DFT results

A Si_N center (site 2 of 3) in trigonal gallium aluminum nitride (GaAl5N6) (P31m) (site fraction 1/18) was studied in r2SCAN, where its total spin magnetic moment of the cell equals 0.999 μ_B and its largest single-site spin moment (m_max) equals 0.220 μ_B.
Within PBEsol+D3(BJ), a Ge_P center in tetragonal AlPS4 (I-4) (20% Ge-doped) (remark: doubtful: the moment doesn't fit the electron count, so bands are partly filled on this k-mesh) is found to have a total spin magnetic moment of the cell of 0.674 μ_B and a largest single-site spin moment (m_max) of 0.049 μ_B.
A F_S center (site 3 of 3) in triclinic WMo3S3Te5 (P1) (site fraction 1/6) was studied in HSE06, where its total spin magnetic moment of the cell equals 1 μ_B and its largest single-site spin moment (m_max) equals 0.939 μ_B.
Within r2SCAN, a Sb_Sn center (site 1 of 2) in monoclinic Sn2Si3GeN8 (Pm) (site fraction 1/4) is found to have a total spin magnetic moment of the cell of 1 μ_B and a largest single-site spin moment (m_max) of 0.226 μ_B.